DFT results

According to DFT-PBEsol, HfNbRuZn in I4/mmm has a volume of 16.3 Å³/atom.
According to rigid-ion Morse (force field), ordered Mg0.5Zn0.5O in P3m1 ((0001) plane strained biaxially by +2%) has a volume of 11.9 Å³/atom.